Calculated properties

DFT-LDA run on Fe2Co2PdNi in Cm finished: average Co-site bond length (12 nearest neighbors) = 2.493 Å